Formula, Symmetry, Case, Method, Remark, Result
Ti2Tb2O5S2, I4/mmm, "Ho substitutional on Tb, in the growth regime where the defect forms most readily", r²SCAN with HSE06 band edges, -, charge-state 0 formation energy (EF at the VB maximum) 0.05 eV
4H-SiC, -, "W in an interstitial position, in the growth regime where the defect forms most readily", r²SCAN with HSE06 band edges, -, charge-state +5 formation energy (EF at the VB maximum) 7.00 eV; charge-state +4 formation energy (EF at the VB maximum) 6.13 eV; charge-state +3 formation energy (EF at the VB maximum) 6.37 eV; charge-state +2 formation energy (EF at the VB maximum) 7.08 eV; charge-state +1 formation energy (EF at the VB maximum) 8.45 eV; charge-state 0 formation energy (EF at the VB maximum) 10.49 eV
Mo5Bi14O36, C2, "antisite Mo on the Bi sublattice, Wyckoff 4c, x = 0.24, y = 0.0, z = 0.81, in the chemical potential limit that most favors the defect", r²SCAN with HSE06 band edges, further charges may be stable, charge-state +3 formation energy (EF at the VB maximum) -5.41 eV; charge-state +2 formation energy (EF at the VB maximum) -3.02 eV; charge-state +1 formation energy (EF at the VB maximum) -0.13 eV; charge-state 0 formation energy (EF at the VB maximum) 2.78 eV; charge-state -1 formation energy (EF at the VB maximum) 5.44 eV; charge-state -2 formation energy (EF at the VB maximum) 8.70 eV
α-As2Se3, -, "Ge substitutional on As, Wyckoff site 4e at 0.37, 0.2, 0.76, growth conditions giving the lowest defect formation energy", r²SCAN+rVV10 with HSE06 band edges, -, charge-state +1 formation energy (EF at the VB maximum) 0.22 eV; charge-state 0 formation energy (EF at the VB maximum) 0.92 eV; charge-state -1 formation energy (EF at the VB maximum) 1.65 eV
Ga4As3P, P-43m, "Nd substitutional on Ga, in the growth regime where the defect forms most readily", r²SCAN with HSE06 band edges, -, charge-state +1 formation energy (EF at the VB maximum) 3.18 eV; charge-state 0 formation energy (EF at the VB maximum) 2.85 eV; charge-state -1 formation energy (EF at the VB maximum) 5.10 eV; charge-state -2 formation energy (EF at the VB maximum) 6.94 eV
CdMgTeSe, R3m, "F substitutional on Se, in the growth regime where the defect forms most readily", r²SCAN+rVV10 with HSE06 band edges, -, charge-state +1 formation energy (EF at the VB maximum) 0.88 eV; charge-state 0 formation energy (EF at the VB maximum) 2.17 eV; charge-state -1 formation energy (EF at the VB maximum) 3.00 eV
Lu2SiO5, P21/c, "As on Si's site, in the growth that favours it most", r²SCAN with HSE06 band edges, -, charge-state +1 formation energy (EF at the VB maximum) -2.38 eV; charge-state 0 formation energy (EF at the VB maximum) 1.63 eV; charge-state -1 formation energy (EF at the VB maximum) 4.96 eV
SrAs2O6, P-31m, "Si substitutional on As, in the growth regime where the defect forms most readily", r²SCAN with HSE06 band edges, -, charge-state 0 formation energy (EF at the VB maximum) 2.16 eV; charge-state -1 formation energy (EF at the VB maximum) 4.08 eV
Lu2ZrO5, Cmcm, "interstitial Zr, in the growth that favours it most", r²SCAN with HSE06 band edges, further charges may be stable, charge-state -2 formation energy (EF at the VB maximum) 13.83 eV; charge-state -3 formation energy (EF at the VB maximum) 19.98 eV; charge-state -4 formation energy (EF at the VB maximum) 25.73 eV
cerussite (PbCO3), Pnma, "H in an interstitial position, in the growth regime where the defect forms most readily", r²SCAN with HSE06 band edges, -, charge-state +1 formation energy (EF at the VB maximum) -1.37 eV; charge-state -1 formation energy (EF at the VB maximum) 4.59 eV
half-Heusler YPdBi, F-43m, "Sb on Bi's site, in the growth that favours it most", r²SCAN with HSE06 band edges, -, charge-state 0 formation energy (EF at the VB maximum) -0.05 eV
orthorhombic TiCaO3, Pnma, "Al substitutional on Ti, in the growth regime where the defect forms most readily", r²SCAN with HSE06 band edges, "further charges may be stable; By its imaginary polar vibration the perfect crystal would distort at 0 K, and these numbers are for the undistorted form", charge-state -1 formation energy (EF at the VB maximum) 2.01 eV
zinc blende InSb, F-43m, "Cr in an interstitial position, in the growth regime where the defect forms most readily", r²SCAN+rVV10 with HSE06 band edges, further charges may be stable, charge-state +3 formation energy (EF at the VB maximum) 1.80 eV; charge-state +2 formation energy (EF at the VB maximum) 1.15 eV; charge-state +1 formation energy (EF at the VB maximum) 0.99 eV
GaCdAsS, R3m, "antisite As on the S sublattice, in the growth regime where the defect forms most readily", r²SCAN with HSE06 band edges, further charges may be stable, charge-state 0 formation energy (EF at the VB maximum) 0.96 eV; charge-state -1 formation energy (EF at the VB maximum) 1.34 eV
Rb2S2, P-62m, "O substitutional on S, Wyckoff site 2e at 0, 0, 0.32, growth conditions giving the lowest defect formation energy", r²SCAN+rVV10 with HSE06 band edges, -, charge-state +1 formation energy (EF at the VB maximum) 0.66 eV; charge-state 0 formation energy (EF at the VB maximum) 1.55 eV; charge-state -1 formation energy (EF at the VB maximum) 4.57 eV; charge-state -2 formation energy (EF at the VB maximum) 7.08 eV
BaGeSi3O9, P-6c2, "antisite Ge on the Si sublattice, in the growth regime where the defect forms most readily", r²SCAN with HSE06 band edges, -, charge-state 0 formation energy (EF at the VB maximum) 0.45 eV; charge-state -1 formation energy (EF at the VB maximum) 6.09 eV; charge-state -2 formation energy (EF at the VB maximum) 11.08 eV